Computed values

Compound, Symmetry, Method, Electron conductivity mass m*_c [mₑ]
Cu2InBSe4, I-4, a thermal average over PBEsol's bands (fitted to HSE06's), 0.15
CuSi2P3, Cc, a thermal average over PBEsol's bands (fitted to HSE06's), 0.37
ZnBeTe₂, P-4m2, "a thermal average over PBEsol's bands (fitted to HSE06's, with spin-orbit coupling)", 0.34
K2AuP, Cmcm, a thermal average over PBEsol's bands (fitted to HSE06's), 0.32
BaZrN₂, P4/nmm, a thermal average over PBEsol's bands (fitted to HSE06's), 0.30
ordered CdSn₀.₅Ge₀.₅P₂, I-4, a thermal average over PBEsol's bands (fitted to HSE06's), 0.11
chalcopyrite NaPN₂, -, "a thermal average over PBEsol's bands (fitted to HSE06's, with spin-orbit coupling)", 0.87